Q: What does scalar-relativistic PBE0 give for an isolated Ta⁰–Pb⁰ atom pair (lowest-energy state found, with respect to the isolated atoms) (remark: not checked against measurements)?
A: The interaction potential at an internuclear distance of 1 Å is 342.7 eV and the interaction potential at an internuclear distance of 1.1 Å is 220.0 eV.

Q: What does rev-vdW-DF2 give for an ordered monolayer of the amine C6H7N (R-NH2 → RNH2*, R = phenyl) on clean rutile GeO₂ (110) surface (areal density 4.2 nm⁻², 3-molecule supercell) (remark: not checked against measurements; sensitive to the slab's thickness; not every molecule is bonded to the surface)?
A: The energy of reaction per attached molecule starting from the unfunctionalised substrate and the gas (negative if downhill) is -1.49 eV and the monolayer formation energy per unit area from the uncoated surface and the gas (negative if favourable) is -6.3 eV/nm².

Task: estimate the rev-vdW-DF2 result for an ordered monolayer of the alkene C12H7F17 (Si-H* + R-CH=CH2 → Si-CH2CH2R*, R = 1H,1H,2H,2H-perfluorodecyl) on Si(110), with one H on each top Si atom (3.19 molecules per nm², 2 per cell).
Answer: number of gauche defects in the chains 0 per cell, average number of bonds between adsorbate and surface, N_b 1 per molecule and average C–Si bond length (molecule–surface) 1.92 Å

Task: estimate the result of a mean-field microkinetic model on RPBE//rev-vdW-DF2 (worse than guessing on published processes) for thermal ALD of TiSi2 on Si/Ti-terminated C54-TiSi2(131) (axes a < b < c) from Ti(CH3CH(CH3)O)4, then SiH2I2 (doses: 10 Pa for 2 s then 100 Pa for 10 s, with 5 s purges) (remark: this model missed its lab check; growth from the precursor alone may be false; the model has no sink for the precursor's carbon, so any that stays limits growth; saturation is unsure, as dense layers rebuild the surface; no growth of TiSi2, with solid SiO2 favoured; that may be false, as this functional puts deposition too far uphill; the precursor alone deposits more if its residues can form a compound; a gap in growth may be false, as a full layer can jam in the model).
Answer: net areal density of Si atoms added per cycle at 400 °C 0.00 atoms/nm² and net areal density of Ti atoms added per cycle at 400 °C 0.00 atoms/nm²

Q: What does RPBE//rev-vdW-DF2 give for the surface dissociation step CH₂NH₂* + * → CH₂NH* + H* on Al/Ru-terminated RuAl(110)?
A: The activation energy from the adsorbed reactant is 0.94 eV.

Q: What does rev-vdW-DF2 give for the bond-breaking step HCOOH* → CHOH* + oxygen adatom on molybdenum (321) with a preadsorbed CH₂CHCH₂ density of 2.7 nm⁻² (1.11 nm² of surface per periodic cell) (remark: not checked against measurements)?
A: The reaction energy E_rxn, non-interacting separate adsorbates is -1.03 eV.

Task: estimate the ωB97M-V/SMD//B3LYP-D4 result for the fourth transition state in the aqueous cleavage of the Ta-N bond of TaO(OH)2-NHTaO(OH)2 (a cluster model of the oxidised surface of a nitride of Ta) by HO2⁻ (keeping its O-O bond) (3 further explicit waters, etchant at 1 mol/L, a path on which the metal first binds the new group; at this point: Ta-N breaks).
Answer: Wiberg bond order between the central Ta and the leaving N 0.07, charge of the central Ta in Knizia's intrinsic atomic orbital scheme 1.96 e and IAO charge on the leaving N -0.95 e

Task: estimate the TASK on r2SCAN geometries result for heavily doped GaSb (F-43m) with 1.56% substitution of Sb by Ge ([Ge] = 2.7×10²⁰ cm⁻³) (regular array of uncharged dopant atoms, r2SCAN+rVV10-optimized cell of the undoped host, spin-orbit effects omitted) (remark: not checked against measurements).
Answer: M_rms·V_cell for dopant scattering of holes (q = 0.45 Å⁻¹, states 0.22 eV from E_v) 36 eV Å³

Q: What does ωB97M-V with measured sublimation enthalpies and rev-vdW-DF2's formation energy of the solid give for the reaction 7 Al(CH3CH(CH2)CH3)3(g) + 2 Ni(CH2CHCH2)Cp(g) → Ni2Al3(s) + 2 Al(CH3CH(CH2)CH3)2(CH2CHCH2)(g) + 2 AlCp(g) + 17 CH3C(CH2)CH3(g) + 17/2 H2(g) (remark: this method missed its lab check)?
A: The 298 K reaction enthalpy is 7.53 eV.

Task: estimate the r2SCAN+rVV10//rev-vdW-DF2 result for HCOOH adsorbed on Ir(111) precovered with 1.9 acac per nm² (1.61 nm² cell, acac: acetylacetonate) (remark: the same calculation in rev-vdW-DF2 missed its lab check on clean surfaces; the clean surface's cell may differ in width).
Answer: shift in adsorption energy vs. the clean surface (positive if weaker) 0.00 eV

Task: estimate the rev-vdW-DF2 result for the band of the bend of OH bonded to Si (mixed with the Si-O stretch of OH bonded to Si; motion of the slab's own bonds; the lower in wavenumber of 2 such; 2 modes per cell) at the reacting site before the step O-HfCl3* + Me2NNH2 → O-HfCl2(NHNMe2)* + HCl (earlier: HfCl4 binds at O-H and loses Cl as HCl) on alpha-cristobalite SiO₂ (101) surface carrying 4.9 × 10¹⁴ single silanols/cm² (cell covering 1.6 square nanometres) (remark: not checked against measurements; less sure, as it couples to atoms that were held).
Answer: IR intensity per cell with the field normal to the surface 43 km/mol

Task: estimate the HSE06 on r2SCAN geometries result for a Zn atom (bonded to 4 O; 2.51 Å from the defect) at an O vacancy (charge +2; the missing O was bonded to 1 Ga and 3 Zn; nearest metals Zn at 2.2 Å, Ga at 2.3 Å, Zn at 2.5 Å, Zn at 2.6 Å and Ga at 3.1 Å) in amorphous In-Ga-Zn oxide (In:Ga:Zn = 1:3:6) (remark: such values missed their lab check; a learned potential made the glass; includes a lasting rearrangement of the glass; the sign means little, as η is near 1).
Answer: ⁶⁷Zn quadrupole coupling constant (C_Q) -24.9 MHz

Q: What does HSE06 give for Na on Mg's site in MgZnSe2 (P-4m2) (an ordered alloy) (remark: not checked against measurements)?
A: The highest thermodynamically stable charge state is 1 e and the minimum stable charge q_min is -1 e.

Q: What does r2SCAN on HSE06 geometries give for a chromium dopant on a lanthanum site in hexagonal lanthanum sesquioxide (P3̄m1) (defect charge +1, total spin 1, approximate point group C3v)?
A: The summed spin population Σρ(Cr) is 1.84 electrons, the summed spin population Σρ(La) is 0.02 electrons and the summed spin population Σρ(O) is 0.14 electrons.

Q: What does r2SCAN give for NiAl (Pm-3m) (in shear on (001) along [100], other stresses relaxed) (remark: past the first instability in r2SCAN)?
A: The lowest Christoffel eigenvalue ρv² over all propagation directions at 19.2% shear strain is 4.6 GPa.

Q: What does PBEsol ΔSCF on r2SCAN+rVV10 geometries give for a Cl atom (bonded to 3 Co of the surface; one of 2 alike) of reacted GaCl3 (split into ClGa (on Co) and 2 × Cl (on Co)) on clean Co(0001) (surface concentration Γ = 1.19 nm⁻²) (remark: its lab check passed, but had no case like this; other products may be lower)?
A: The Cl 2p3/2 core-level binding energy relative to E_F (calibrated against one experimental peak) is 198.73 eV.

Task: estimate the LAK ΔSCF on r2SCAN geometries result for an O atom (of a hydroxyl; neighbours Ga at 1.98 Å (which has 5 O), In at 2.16 Å (6 O), In at 2.51 Å (7 O); H at 1.002 Å; 1.0 Å from the defect) at interstitial H (charge +1; as a hydroxyl; nearest metals Ga at 2.3 Å, Ga at 2.4 Å, In at 2.5 Å, Ga at 3.0 Å and In at 3.0 Å) in amorphous ternary oxide containing indium and gallium in a mole ratio of 1 to 2 (remark: a learned potential made the glass; without the cell's charged background, about 0.2 eV higher per unit of positive charge).
Answer: core-electron binding energy shift ΔCEBE of O 1s from the O mean in the defect-free film 1.00 eV

Task: estimate the r2SCAN+rVV10 result for a Si atom (in Cl5Si2; bonded to 3 Cl and Si) of reacted Si2Cl6 (split into Cl5Si2 (on Ge) and Cl (on Ge)) on bare (100)-oriented germanium surface with asymmetric dimers in a primitive (2×2) pattern (surface concentration Γ = 0.78 nm⁻²) (remark: other products may be lower).
Answer: shortest Si–Cl bond length 2.03 Å, longest Si–Cl bond 2.08 Å, bond distance R(Si–Si) 2.35 Å and vertical distance above the highest heavy atom of the adsorbate-free surface 2.9 Å

Q: What does B2GP-PLYP-D3(BJ)//ωB97X-D3(BJ) give for the gas-phase dissociative electron attachment e⁻ + ZrCl3(hmds) → ZrCl2(hmds)⁻ + Cl (hmds: bis(trimethylsilyl)amido) (remark: not checked against measurements)?
A: The thermodynamic threshold (T = 0 K) is 4.04 eV.

Task: estimate the TASK on r2SCAN geometries result for heavily iodine-doped β-Ga₂O₃ (C2/m) with dopants occupying 5.56% of the oxygen sites (3.2×10²¹ atoms/cm³) (neutral-dopant supercell, site adjacent to 3 Ga atoms (1 on tetrahedral sites), cell held at the pristine r2SCAN lattice, spin-orbit coupling omitted) (remark: not checked against measurements).
Answer: rms electron–impurity matrix element times supercell volume at momentum transfer 0.87 Å⁻¹, 1.74 eV from the band edge 86 eV Å³

Q: What does r2SCAN on HSE06 geometries give for a pair made of a beryllium dopant on a gallium site and a beryllium dopant on a gallium site in wurtzite gallium mononitride (charge -1, spin 1/2, about Cs symmetry, nucleus: Be with 4 N at 1.77 to 1.83 Å, part of the defect, 1.77 Å from the atom with the most spin)?
A: The A_iso(⁹Be) is 4.80 MHz, the dipolar hyperfine coupling constant T of ⁹Be (A∥ = a_iso + 2T) is -1.04 MHz, the ⁹Be quadrupole coupling constant is 0.24 MHz and the Voronoi atomic spin population ρ is -0.008 electrons.

Q: What does r2SCAN on HSE06 geometries give for a pair made of a zirconium dopant on an aluminum site and a sulfur dopant on a nitrogen site in w-aluminium nitride (-1 charge state, S = 1/2, symmetry close to C1) (remark: the ground state is unsure)?
A: The summed spin population Σρ(Al) is 0.24 electrons, the summed spin population Σρ(N) is 0.21 electrons, the summed spin population Σρ(S) is 0.06 electrons and the summed spin population Σρ(Zr) is 0.49 electrons.

Task: estimate the r2SCAN+rVV10//rev-vdW-DF2 result for CH₂NH(ads) → CH₂N(ads) + H(ads) on Al-terminated D023-ZrAl₃(110) (remark: the same calculation in rev-vdW-DF2 missed its lab check).
Answer: activation energy from the adsorbed reactant 1.18 eV and transition-state energy relative to the gas-phase reactant -0.73 eV

Task: estimate the r2SCAN+rVV10 result for CO₂ on NH-terminated θ-TaN(0001), a complete NH layer occupying the next N sites (1.12 intact molecules per nm²) (remark: an idealized termination).
Answer: adsorbate charge state from Bader charge analysis (net charge, electron gain negative) -0.02 e and adsorbate-induced work-function shift, Δφ 0.01 eV